{"compound": "TaRuAs", "space_group": "F-43m", "method": "DFT-PBEsol", "remark": "without LO-TO splitting", "highest-frequency Γ mode without LO–TO splitting [cm^-1]": 247}
{"compound": "Na4Al3Ge3O12Cl", "space_group": "P-43n", "method": "DFT-r2SCAN", "remark": "without LO-TO splitting", "highest-frequency Γ mode without LO–TO splitting [cm^-1]": 949}
{"compound": "Ba2CaF6", "space_group": "Immm", "method": "DFT-r2SCAN", "remark": "without LO-TO splitting", "highest-frequency Γ mode without LO–TO splitting [cm^-1]": 335}
{"compound": "ilmenite-type zinc metasilicate", "method": "r²SCAN+rVV10", "remark": "without LO-TO splitting", "highest-frequency Γ mode without LO–TO splitting [cm^-1]": 799}
{"compound": "Ba5Ga2Se8", "space_group": "Cmce", "method": "r²SCAN+rVV10", "remark": "without LO-TO splitting", "highest-frequency Γ mode without LO–TO splitting [cm^-1]": 293}
{"compound": "RbCu2VS4", "space_group": "Ama2", "method": "r²SCAN+rVV10", "remark": "without LO-TO splitting", "highest-frequency Γ mode without LO–TO splitting [cm^-1]": 488}
{"compound": "KNaTiO3", "space_group": "C2/c", "method": "DFT-HSE06", "remark": "without LO-TO splitting", "highest-frequency Γ mode without LO–TO splitting [cm^-1]": 820}
{"compound": "Sr3LuAlO6", "space_group": "R-3c", "method": "DFT-r2SCAN", "remark": "without LO-TO splitting", "highest-frequency Γ mode without LO–TO splitting [cm^-1]": 626}
{"compound": "α-triphosphorus pentanitride", "space_group": "C2/c", "method": "DFT-HSE06", "remark": "without LO-TO splitting", "highest-frequency Γ mode without LO–TO splitting [cm^-1]": 1423}
{"compound": "Si2O3 (silicon sesquioxide)", "space_group": "R-3c", "method": "DFT-HSE06", "remark": "without LO-TO splitting", "highest-frequency Γ mode without LO–TO splitting [cm^-1]": 1173}
{"compound": "CsTa(BO3)2", "space_group": "R-3m", "method": "DFT-r2SCAN", "remark": "without LO-TO splitting", "highest-frequency Γ mode without LO–TO splitting [cm^-1]": 1232}
{"compound": "ScTa3O6", "space_group": "P6322", "method": "DFT-r2SCAN", "remark": "without LO-TO splitting", "highest-frequency Γ mode without LO–TO splitting [cm^-1]": 682}
{"compound": "GeBrCl", "space_group": "Pnma", "method": "r²SCAN+rVV10", "remark": "without LO-TO splitting", "highest-frequency Γ mode without LO–TO splitting [cm^-1]": 263}
{"compound": "PbMgSe2", "space_group": "P3m1", "method": "r²SCAN+rVV10", "remark": "without LO-TO splitting", "highest-frequency Γ mode without LO–TO splitting [cm^-1]": 285}
{"compound": "Rb3Au3As2", "space_group": "R-3m", "method": "r²SCAN+rVV10", "remark": "without LO-TO splitting", "highest-frequency Γ mode without LO–TO splitting [cm^-1]": 223}
{"compound": "Ra2ZrSe4", "space_group": "I4/mmm", "method": "r²SCAN+rVV10", "remark": "without LO-TO splitting", "highest-frequency Γ mode without LO–TO splitting [cm^-1]": 234}